First-principles data

| Crystal | Space group | System | Functional | Density of states within about 0.2 eV of the Fermi level [states/eV per atom] | Energy relative to the unstrained cell [meV/atom] | Uniaxial stress, positive in tension [GPa] |
|---|---|---|---|---|---|---|
| Bi2Te3-type indium sesquitelluride | R-3m | +2.25% uniaxial deformation along [11-20], cell otherwise fixed | HSE06+D3(BJ) | 0.171 | 3.924 | 1.852 |